Computed values

* tetragonal Ag2ZnAsS4 (I-4, No. 82), Ge_As defect, 1 out of 4: r2SCAN-L (remark: doubtful: it includes the strain energy of another functional's geometry) substitution energy E_sub -1.79 eV